Simulation summary

Calculations on Ge2Bi2S5 (P-3m1) (P-3m1-ordered, unlike-pair fraction 14%) with rev-vdW-DF2 yield a N(E) within ~0.4 eV of E_F of 0.210 states/eV per atom and a relative energy taking the P-3m1 atomic ordering with 29% unlike-species pairs as zero of 34.29 meV per atom. With DFT-LDA, we obtain for Hf6InGaN (F-43m) a N(E) within ~0.2 eV of E_F of 0.879 states/eV per atom. With r²SCAN+SOC, we obtain for Sn4SeS5Te2 (P1) (remark: doubtful: the gap is so narrow that the bands may be crossed or inverted) a calculated energy band gap of 0.08 eV. With DD-RSH-CAM, we obtain for C3H6CrN2O6 (P21/m) a calculated energy band gap of 4.94 eV.